First-principles data

orthorhombic CsRbInBr5 (space group Pmmm); PBEsol+D3(BJ) (remark: doubtful: the cell and its end members may not have kept one structure); mixing energy relative to Cs2InBr5 and Rb2InBr5 in the P4/mmm structure: 0.008 meV atom⁻¹